Simulation summary

## amorphous mixed oxide of indium, gallium and zinc in the atomic proportions 3:1:1, In atom (bonded to 5 O; 2.58 Å from the defect) at an O vacancy holding one H (charge -1; as H on metal; the missing O was bonded to 3 In and 1 Ga; nearest metals Ga at 1.6 Å, In at 1.8 Å, In at 2.3 Å, In at 2.7 Å and In at 3.4 Å)
LAK on r2SCAN geometries results
remark: such values missed their lab check, which had only other elements; a learned potential made the glass; metals trap two of the electrons, and in HSE06 such forms are almost never as stable as charge +1
quadrupole coupling C_Q of ¹¹⁵In: -107 MHz

## the first intermediate in the aqueous cleavage of the Hf-O bond of Hf(OSiH3)2(OH)-OSiH3 (a cluster model of a silicate of Hf) by HF with H3O⁺, 3 further explicit waters, etchant at 1 mol/L, its parts already together, a path on which the metal first binds the new group; at this point: with the bond whole and a new group other than water on the metal
B3LYP-D4/C-PCM results
Hf-O distance (bond to the leaving group): 2.129 Å
Hf-F distance (new bond): 2.005 Å
angle between the new bond and the bond to the leaving group: 167 degrees

## B diffusion along the Σ9 (221)[1-10] symmetric tilt grain boundary in bcc W
r²SCAN results
remark: this method missed its lab check
energy of the substitutional B above the most stable state of B there: 0.00 eV
energy of the interstitial B above the most stable state of B there: 0.06 eV

## gaseous MgI2, name: magnesium diiodide
G0W0@ωB97X-D3(BJ)//ωB97X-D3(BJ) results
remark: not checked against measurements
binding energy of occupied level 2 (counted from the highest, with levels of like energy grouped): 10.9 eV
binding energy of occupied level 3 (counted from the highest, with levels of like energy grouped): 11.8 eV
binding energy of occupied level 4 (counted from the highest, with levels of like energy grouped): 20.8 eV

## HF$_2$⁻-mediated Ge–Si bond scission in the SiGe model cluster GeH$_2$(SiH$_3$)-SiH$_3$ in water, 1 extra explicit H2O, etchant concentration 1 mol/L, direct, adduct-free
PBE0-D3(BJ)/SMD//B3LYP-D4 results
remark: this method missed its lab check; with so few waters the barrier may be far off; ωB97M-V's barriers for Ge and SiGe are far above those from measured etch rates
Gibbs energy barrier at 25 °C (largest rise from the reactants or any minimum reached first): 162.5 kJ/mol
log10 of the Eyring rate per bond in s⁻¹ (25 °C, 1 mol/L of etchant): -15.7

## hydroxylated monoclinic HfO$_2$(-111), with 2.3 terminal OH, 2.3 bridging OH and 2.3 H$_2$O per nm², reaction O-H* + WF6 → O-WF5* + HF (first ligand exchange), in-plane supercell area of 1.31 nm²
r2SCAN+rVV10 results
remark: charges from the smooth valence density
Bader charge of the reacting H atom at the transition state: 0.71 e
Bader charge of the reacting W atom at the transition state: 3.26 e
Bader charge of the reacting F atom at the transition state: -0.76 e

## non-crystalline InGaZnO$_4$, reaction Zn-O + H2S → Zn-SH + H-O of one molecule with one Zn-O bond, at one 1.97 Å bond picked for a low transition state and for a low product, with the attacked Zn bonded to 4 O, and the leaving O to 2 Zn and 2 In at angles of 84°, 113° and 166° to the bond
transition-state theory on r2SCAN+rVV10 results
remark: not checked against measurements; a learned potential made the glass; other bonds change too; may be several orders of magnitude too high; the search is unsure in glasses with a metal; includes the molecule's move from another atom, where it may react more easily; the attacked bond doesn't fully break; no tunnelling or back reaction
log10 of the rate constant in s⁻¹ (once the molecule is beside the bond, 25 °C): 10.8

## cubic BAs (F-43m), Ti on B's site, net spin 0 μB at charge +1 and 1 μB at charge 0, in a metastable form at charge 0
r²SCAN results
remark: it has rearranged away from the named sites; such values missed their lab check
emission width at 0 K (electron capture at charge +1): 0.08 eV
emission width at 0 K (hole capture at charge 0): 0.13 eV

## rutile titanium(IV) oxide, substitutional W impurity at the Ti site (W$_{\mathrm{Ti}}$), charge 0, spin 1, about Cs symmetry, nucleus: Ti with 6 O at 1.88 to 2.01 Å, 2.89 Å from the atom with the most spin
HSE06 results
net spin on the atom (in its Voronoi cell): 0.060 electrons
net s spin on the atom (in its PAW sphere): 0.001 electrons
net d spin on the atom (in its PAW sphere): 0.060 electrons

## NH$_2$/NH-terminated β-Si$_3$N$_4$(0001) (6.0 NH$_2$ nm⁻², 6.0 NH nm⁻²), band of the N-H stretch of hydrogen-bonded NH2 bonded to Hf and Si (one mode per cell) at the reacting site before the step N-HfCl3* + N2H4 → N-HfCl2(NHNH2)* + HCl (earlier: HfCl4 binds at N-H and loses Cl as HCl), in-plane cell area of 1.5 nm²
rev-vdW-DF2 results
remark: not checked against measurements
infrared intensity (per cell, field normal to the surface): 29 km/mol

## ordered Mg$_{0.25}$Zn$_{0.75}$Se (P-43m, no. 215), substitutional Sc impurity at the Zn site (Sc$_{\mathrm{Zn}}$), alloy with an ordered atomic arrangement
r2SCAN with HSE06 band edges + a polaron self-interaction correction results
remark: this method missed its lab check on levels
zero phonon line (hole capture at charge 0): 2.31 eV
relaxation energy (hole capture at charge 0): 0.27 eV
mean phonon energy (hole capture at charge 0): 26 meV
lower bound on the Huang Rhys factor (hole capture at charge 0): 10.3
classical barrier to nonradiative capture (hole capture at charge 0): 3.79 eV
emission width at 300 K (hole capture at charge 0): 0.29 eV

## unmodified ZrN (100) surface, ordered monolayer of the amine C8H19N (R-NH2 → RNH2*, R = octyl), 4.77 molecules/nm², 1 per cell
BEEF-vdW on rev-vdW-DF2 geometries results
remark: this kind of calculation missed its lab check; such changes were mostly too negative; its size may be too small, as electrons can leak through the layer
change in work function on coating: -0.70 eV

## HfZrO4 (Pc), Ta on Hf's site next to interstitial H, polar orthorhombic phase, Hf and Zr in alternate (001) planes, charge -1, spin 1/2, about C1 symmetry, nucleus: H with 1 Ta at 1.82 Å, 1 Zr at 2.02 Å and 1 Hf at 2.44 Å, part of the defect, 1.82 Å from the atom with the most spin
r2SCAN on HSE06 geometries results
isotropic ¹H hyperfine coupling a: -22.1 MHz
axial ¹H hyperfine coupling b (A∥ = a + 2b): 7.34 MHz
net spin on the atom (in its Voronoi cell): 0.046 electrons

## subsurface interstitial N under the Si-terminated C49-TiSi2(021) surface, axes a < c < b, the most weakly bound atom of an adsorbed layer of 9.8 N atoms/nm² (8 per cell), with the others left on the surface, most stable site up to 2.37 Å deep
BEEF-vdW on rescaled rev-vdW-DF2 geometries results
remark: the same calculation in rev-vdW-DF2 missed its lab check on pure metals; the real surface would probably be partly covered by its own adatoms; the layer reconstructs the surface, and other reconstructions may be lower; a whole plane shifted sideways, so it may depend on the slab's size; reference state: metastable, as a structure with one of the layer's atoms under the surface lies lower
energy relative to N on the surface: -0.27 eV

## amorphous mixed oxide of indium, gallium and zinc in the atomic proportions 2:1:3, Zn atom (bonded to 4 O and 1 H; to 4 O without the defect; 1.73 Å from the defect) at interstitial H (charge -1; as H on metal; nearest metals Zn at 1.6 Å, Zn at 1.7 Å, Ga at 2.5 Å, Zn at 2.5 Å and Ga at 3.0 Å)
HSE06 on r2SCAN geometries results
remark: such values missed their lab check; a learned potential made the glass; usually not the lowest form at this charge
quadrupole coupling C_Q of ⁶⁷Zn: -20.4 MHz

## Al on Ga's site near the interface of amorphous SiO2 on β-Ga2O3(-201), at a depth of 2.5 Å inside the β-Ga$_2$O$_3$, measured from interface 1
HISS results
remark: one site in one model; a metastable level in HSE06; includes a wider rearrangement of the stack; involves a charge at which the stack's own anions bond to each other; the same calculation in HSE06 missed its lab check
transition level above valence band of β-Ga2O3 (+2/+1): 2.29 eV

## activated complex in the gas-phase protolytic reaction between SiBr$_3$Cl and HCl that yields SiBr$_2$Cl$_2$ and HBr, on the singlet surface
ωB97X-D3(BJ) results
magnitude of the imaginary frequency: 407 cm-1
total Hirshfeld charge on the first reactant's atoms: -0.17 e

## α-cristobalite SiO$_2$(101) terminated by 4.9 non-geminal single silanol groups per nm², reaction O-H* + ReF6 → O-ReF5* + HF (first ligand exchange), A = 1.63 nm² per surface cell
transition-state theory on HSE06-D3(BJ)//r2SCAN+rVV10 with a ωB97M-V cluster correction results
remark: r2SCAN+rVV10 missed its lab check on barriers
log10 of the rate constant of crossing the barrier in s⁻¹ (from the adsorbed state, 300 °C): 6.1
log10 of the rate constant of crossing the barrier in s⁻¹ (from the adsorbed state, 400 °C): 6.8

## free-standing wurtzite (P6_3mc) AlN(0001) slab with 7 cation layers, 2×2 cell, 3 OH⁻ on the positive face and 3 H⁺ on the negative face, 1 Ga substituting Al per 33 Å² cell, dopants in the outermost cation layer of the positive face
r2SCAN+rVV10 results
remark: not checked against measurements
mean change on doping in the bond vectors of cation layer 7 (counted from the polarization's positive face): 0.00 Å

## zinc-blende GaAs (F-43m), Ga on As's site next to Zn on Ga's site, in its lowest form at each charge
r²SCAN results
relaxation volume (charge -1, Fermi level at the valence band top): 5.6 Å³
relaxation volume (charge -1, Fermi level at the conduction band bottom): -12.1 Å³
slope of the formation energy with tensile biaxial strain in the (001) plane (charge -1, Fermi level at the valence band top): -29 meV/%
slope of the formation energy with tensile strain under uniaxial stress along [110] (charge -1, Fermi level at the valence band top, minimum over orientations): -47 meV/%
slope of the formation energy with tensile strain under uniaxial stress along [110] (charge -1, Fermi level at the valence band top, maximum over orientations): 19 meV/%

## vertically stacked bilayer of ZrSSe over ZrSe$_2$ (ZrSSe ordered Se-Zr-S from below) in AbC BcA stacking, stacking notation starts at the bottom, capitals mark anions, common in-plane lattice imposed on the layers
optB86b-vdW results
remark: not checked against measurements
valence band maximum relative to the vacuum above: -5.584 eV
conduction band minimum relative to the vacuum above: -5.358 eV

## Mo (molybdenum) (Im-3m, no. 229), (100) cleavage through a layer of substitutional Pd on Mo sites, Pd coverage 2.52 atoms nm⁻² or 1 per 4 primitive 1×1 cells, no net cell charge, cleavage through a 1.58 Å interlayer gap
PBEsol on rescaled r2SCAN geometries results
remark: not checked against measurements; may be of another magnetic state
relaxed work of separation (both faces together): 6.12 J/m²

## a-In-Ga-O (cation ratio In:Ga = 1:5), Ga atom (bonded to 4 O; 3.30 Å from the defect) at interstitial H (charge +1; as a hydroxyl; nearest metals Ga at 2.3 Å, In at 2.6 Å, Ga at 2.7 Å, In at 2.9 Å and In at 2.9 Å)
LAK on r2SCAN geometries results
remark: such values missed their lab check; a learned potential made the glass; the sign means little, as η is near 1
quadrupole coupling C_Q of ⁷¹Ga: 17.3 MHz

## the 180° domain wall on (11-20) in R3c LiNbO3, the Y wall, at -2% biaxial strain across the polar axis
r²SCAN results
remark: not checked against measurements
wall energy: 186.7 mJ/m²
barrier for the whole wall to move one step: 45.3 mJ/m²
change in polarization across the wall: 175.0 μC/cm²